Simulation summary

Calculations on substitutional gold on the platinum site (site 3 of 4) in tetragonal Mg2RuPt9 (P4/mmm) (1 out of 18) with DFT-r2SCAN yield a substitution energy of 0.40 eV.
With rVV10, we obtain for substitutional palladium on the antimony site in alpha-Sb2Te3 (1 out of 14) a substitution energy of 0.30 eV.